DFT results

| Crystal | Space group | Case | Theory | Remark | Result |
|---|---|---|---|---|---|
| FE Hf0.5Zr0.5O2 (orthorhombic, Pca21, (001) orientation) contacted on both sides by HfN(001) electrodes shorted together | - | ordered alloy, 8 cation layers thick, HfN (NaCl structure) strained to the film's in-plane lattice, single-domain state, abrupt interfaces, polarization zero at cubic fluorite | RPBE on r2SCAN+rVV10 geometries | the same calculation in HSE06 missed its lab check; the film became distorted at an interface | electron barrier (interface that the polarization points away from) 1.80 eV; electron barrier (interface that the polarization points toward) 0.88 eV; hole barrier (interface that the polarization points away from) 2.34 eV; hole barrier (interface that the polarization points toward) 3.26 eV |
| rock salt ZnO with Se on 2.08% of the anion sites | - | Zn48O47Se supercell, zero stress | DFT (LDA) | the same calculation in r2SCAN+rVV10 missed its lab check | energy relative to the wurtzite phase 244.5 meV per formula unit |
| monoclinic ZrO2 | - | interstitial nickel atom (Ni_i), +2 charge state, 1 × 10²⁰ defects per cm³, excluding scattering by free carriers, isotropic average | PBEsol (partly with r2SCAN force constants) + T-matrix and Boltzmann transport | the same calculation in r2SCAN missed its lab check on dopants that give free carriers; the defect's scattering is probably a little low; the host's anharmonic force constants fit less well than usual | lattice thermal conductivity at 200 K 14.2 W/(m K); lattice thermal conductivity at 400 K 7.21 W/(m K); lattice thermal conductivity at 600 K 5.09 W/(m K) |
| zinc-blende ZnS | F-43m | tin-for-zinc substitution (Sn_Zn), lowest-energy configuration for each charge state | DFT-HSE06 | not checked against measurements | relaxation volume (charge +1, Fermi level at the valence band top) 18.9 Å³; relaxation volume (charge +1, Fermi level at the conduction band bottom) 29.0 Å³; slope of the formation energy with tensile biaxial strain in the (001) plane (charge +1, Fermi level at the valence band top) -73 meV/%; slope of the formation energy with tensile strain under uniaxial stress along [110] (charge +1, Fermi level at the valence band top) -37 meV/% |
| aqueous etch step in which H2O cleaves the Si-Si bond of Si(OH)3-Si(GeH3)3 (cluster model of SiGe) | - | in neat water with 3 additional explicit waters, direct route without adduct formation | ωB97M-V/SMD//B3LYP-D4 | this method missed its lab check | Gibbs energy barrier at 25 °C (largest rise from the reactants or any minimum reached first) 83.4 kJ/mol; log10 of the Eyring rate per bond in s⁻¹ (25 °C, in pure water) -1.8 |
| zircon-type HfSiO4 | - | nickel-for-silicon substitution (Ni_Si) | DFT-HSE06 | - | distance from the Ni atom to its nearest neighbour, O (charge -2) 1.83 Å; displacement of the Ni atom from the lattice site (charge -2) 0.11 Å; distance from the Ni atom to its nearest neighbour, O (charge -3) 1.89 Å; displacement of the Ni atom from the lattice site (charge -3) 0.04 Å |
| Hf0.75Zr0.25O2, tetragonal, S.G. P42/nmc, 3.12% of cation sites occupied by Ge | - | cell and ions relaxed to zero stress, single Hf23Zr8GeO64 SQS cell | DFT (LDA) | the same calculation in r2SCAN+rVV10 missed its lab check; functionals disagree widely | mean static permittivity (at fixed strain) 42.0; lowest principal static permittivity (at fixed strain) 20.1; middle principal static permittivity (at fixed strain) 52.0; highest principal static permittivity (at fixed strain) 54.0 |
| interstitial H in amorphous In-La oxide (In:La = 5:1) | - | - | DFT-r2SCAN | a learned potential made the glass; not checked against measurements; some of its traps are shallow in r2SCAN, and may ionise in a larger cell | standard deviation over sites of the energy as a hydroxyl beside two trapped electrons less that as a hydride (charge -1) 0.29 eV |